Task: estimate the r2SCAN with semicore states result for an In atom (bonded to 5 O at 2.08 to 2.32 Å) in amorphous indium gallium zinc oxide with an atomic ratio of In:Ga:Zn = 3:2:1 (sample 4, generated by quenching, no defect introduced) (remark: such values missed their lab check, which had only other elements; a learned potential made the glass).
Answer: ¹¹⁵In C_Q -323 MHz

Task: estimate the GGA-PBEsol result for a single CuInP2S6-type layer of CuBiP2Se6 (with no polar displacement, on its own relaxed lattice) (remark: not checked against measurements).
Answer: energy relative to the polar phase 53.35 meV per 10-atom cell

Task: estimate the PBEsol at r2SCAN's lattice result for C on B's site next to a vacancy of N in BN (space group F-43m) (charge +1, C3v symmetry).
Answer: mean separation of the defect's carbon atom from 3 neighbouring nitrogen atoms 1.476 Å

Q: What does optB86b-vdW on r2SCAN geometries give for Na solute in niobium (Nb) (space group Im-3m, no. 229) (remark: the same calculation in r2SCAN missed its lab check on differences between solutes)?
A: The equilibrium activation enthalpy of vacancy-assisted diffusion, with its most stable site as the zero of energy is 2.97 eV.

Q: What does r2SCAN meta-GGA give for Au on B's site at the B core of the 90° Shockley partial in BAs (space group F-43m) (Burgers vector 1/6⟨112⟩, line along ⟨110⟩, glide plane (111), core structure: glide set, with the double-period reconstruction, one defect per 13.5 Å of line)?
A: The nearest-neighbor distance of Au at the dislocation core, charge state 0 is 2.38 Å, the Löwdin atomic charge of Au at the dislocation core (defect charge state 0) is 0.73 e, the separation between the most favourable binding site and the centre of the dislocation core in charge state 0 is 2.6 Å and the excess Voronoi cell volume in the defect-free core at its preferred segregation site (charge state 0) is 7.9 %.

Q: What does DLPNO-CCSD(T)/CBS//B3LYP-D4 plus ωB97M-V/SMD solvation give for water-induced Ge–O bond scission in the SiGe-oxide model cluster Ge(OH)3-OSiH3 in aqueous media (cluster-continuum, 1 added explicit waters, pure H2O, addition–elimination via an adduct) (remark: this method missed its lab check; in ωB97M-V/SMD it lies below a neighboring minimum, so is no barrier from that side)?
A: The Gibbs energy of activation Δ‡G for TS1 measured from the isolated reactants (formation of the Ge-O bond, 25 °C) is 36.2 kJ/mol.

Q: What does rev-vdW-DF2 give for an ordered monolayer of the phosphonic acid C11H26NO3P (R-PO(OH)2 → RPO3H* + H*, R = 11-aminoundecyl, H* on a surface anion) on bare GaN(10-10) (4.06 molecules per nm², 2 per cell) (remark: this kind of calculation missed its lab check; such changes were mostly too negative; protons moved, so the layer isn't quite the equation's product)?
A: The vacuum level shift ΔE_vac on coating, excluding band bending is 0.26 eV.

Q: What does HSE06 hybrid DFT give for Sn on C's site next to interstitial C in C (space group Fd-3m) (in its lowest form at each charge) (remark: depends on the cell's size)?
A: The formation energy change ΔE_form at the VBM for defect charge -1 and a -1.5% hydrostatic change in cell volume is 1200 meV, the formation energy change ΔE_form at the VBM for defect charge -1 and a +1.5% hydrostatic change in cell volume is -1170 meV, the change in defect formation energy at -2% biaxial strain in the (001) plane, most favorable orientation, charge state -1, Fermi level at the VBM is 1805 meV, the change in defect formation energy at +2% biaxial strain in the (001) plane, most favorable orientation, charge state -1, Fermi level at the VBM is -3403 meV, the strain-induced shift in formation energy for the lowest-energy defect orientation, uniaxial stress along [110], -1% strain, q = -1, EF = E_VBM is 369 meV and the strain-induced shift in formation energy for the lowest-energy defect orientation, uniaxial stress along [110], +1% strain, q = -1, EF = E_VBM is -928 meV.

Q: What does PBEsol on r2SCAN+rVV10 geometries give for B in place of Ga paired with Sc in place of Ga at the 180° domain wall on (21-30) in wurtzite GaN (an IDB* with a kink every 2½ cells, whose step moves those kinks, charge 0, defect at (0.333, 0.667, 0) and (-0.667, -0.333, 0) of the non-polar parent's cell, one defect per 87 Å² of wall) (remark: not checked against measurements)?
A: The Ea for domain-wall motion past the defect (overall, easy direction) is 1.416 eV, the overall barrier to wall passage through the defect, higher-barrier direction is 1.416 eV and the barrier to domain-wall motion in the defect-free reference, same wall area is 1.095 eV.

Q: What does HSE06 hybrid DFT give for Zr on Al's site next to interstitial N in wurtzite AlN (space group P63mc) (charge -1, spin 1/2, about C1 symmetry, nucleus: N with 3 Al at 1.76 to 2.00 Å and 1 Zr at 2.05 Å, part of the defect, 2.06 Å from the atom with the most spin) (remark: this charge is never the stable one)?
A: The ¹⁴N isotropic hyperfine coupling constant is 36.7 MHz, the dipolar hyperfine coupling T of ¹⁴N (A∥ = A_iso + 2T) is 22.3 MHz, the e²Qq/h (¹⁴N) is 2.04 MHz, the asymmetry parameter of the electric-field-gradient (EFG) tensor is 0.04, the local spin population from Voronoi analysis is 0.400 electrons and the PAW-sphere s spin population of the atom is 0.018 electrons.

Task: estimate the rev-vdW-DF2 result for the dissociation of Al(CH3CH(CH2)CH3)(CH2CHCH2)* into Al(CH2CHCH2)* and CH3CH(CH2)CH3* on Al-terminated NiAl(100) (remark: this method puts whole depositions too far uphill).
Answer: ΔE_rxn (species adsorbed separately) -0.21 eV

Q: What does binary-encounter-Bethe (BEB) theory on G0W0 levels//ωB97X-D3(BJ) give for gaseous SiEtCl (name: chloro(ethyl)silicon) (remark: not checked against measurements)?
A: The total electron-impact ionization cross section Q_ion(70 eV) is 13.2 Å², the total electron-impact ionization cross section Q_ion(100 eV) is 12.5 Å², the total electron-impact ionization cross section Q_ion(200 eV) is 9.47 Å², the total electron-impact ionization cross section Q_ion(500 eV) is 5.37 Å² and the total electron-impact ionization cross section Q_ion(1000 eV) is 3.20 Å².